Computed values

* Tl₂TeCl₂Br₄ (space group C2/m), substitutional lead impurity at the thallium site, site fraction 1/8: MS1 computed widest gap near the Fermi level 1.790 eV, computed gap between filled and empty levels 0.000 eV
* LaAgSb₂ (space group P4/nmm): WC (remark: doubtful) density of states within about 0.2 eV of the Fermi level 0.241 states/eV per atom